{"formula": "amorphous SiO2 surface bearing 4.1 OH groups per nm²", "case": "reaction Ru(C6H6)(chd) → Ru(C6H6)* + chd (Ru(C6H6)(chd) = (benzene)(1,3-cyclohexadiene)ruthenium) at a full inhibitor layer of bis(dimethylamino)dimethylsilane (bound by SiMe2(NMe2)2 + H* → SiC4H12N* + C2H7N; 2.1 per nm²), less one molecule per cell,, 1.45 nm² cell", "xc": "r²SCAN+rVV10", "remark": "not checked against measurements; from a constrained structure, not a true saddle; one patch of a glass that a learned potential made; the constraint may raise the top; the reference layer relaxed to a lower form; the slab has a lower form; the true top may be higher", "saddle-point energy relative to the isolated reactants [eV]": 2.94, "reaction barrier from the adsorbed state [eV]": 3.73, "ETS(inhibited) − ETS(uninhibited), each at its best site [eV]": 2.33}